ωB97M-V//ωB97X-D3(BJ) gives the gas-phase dissociation Cu(nacnac)(NCMe)⁻ → Cu(NCMe) + nacnac⁻ (NCMe: acetonitrile, nacnac: N,N'-dimethyl-2,4-pentanediiminato) (remark: not checked against measurements; the ion may have a lower form; the ion is at best metastable; a dipole-bound anion wouldn't show in this basis) a dissociation energy at 0 K of 2.10 eV.

r²SCAN predicts that an O atom (bonded to 2 In and 1 Ga; 3.59 Å from the defect) at an O vacancy (charge +2; the missing O was bonded to 4 In; nearest metals In at 2.1 Å, In at 2.2 Å, In at 2.2 Å, In at 2.2 Å and Ga at 3.4 Å) in amorphous In-Ga oxide (In:Ga = 1:1) (remark: such values missed their lab check; a learned potential made the glass) has a quadrupole coupling C_Q of ¹⁷O of 5.53 MHz and a field-gradient asymmetry η of 0.27.